Calculated properties

* an adlayer of OH on Mo(111), 1.2 nm² cell: rev-vdW-DF2 surface work function at 7.5 adsorbates/nm² 3.66 eV, average Bader charge per adsorbate at a coverage of 7.5 nm⁻² -0.61 e, surface work function at 9.2 adsorbates/nm² 4.40 eV, average Bader charge per adsorbate at a coverage of 9.2 nm⁻² -0.57 e, surface work function at 11.6 adsorbates/nm² 4.52 eV, average Bader charge per adsorbate at a coverage of 11.6 nm⁻² -0.57 e